Computed values

## intermetallic TiTa₂Nb₆ in C2/m, monoclinic, (001)-oriented surface, d_slab = 15.1 Å
PET-MAD-S 1.6 (machine-learned potential) results
surface energy σ: 2.72 J/m^2

## MgCdTe₂ (magnesium cadmium telluride) in R3m, rhombohedral, (112̄0)-oriented surface, d_slab = 9.2 Å
r2SCAN+rVV10+SOC results
remark: doubtful: it includes the strain energy of another functional's geometry
surface energy σ: 0.41 J/m^2